Computed values

1. hafnium trisulphide (Cmcm, orthorhombic), holes: HSE06 with spin–orbit coupling maximum S²σ/τ at room temperature for abs(S) ≥ 100 μV/K 4.9 ×10¹⁰ W/(m K² s)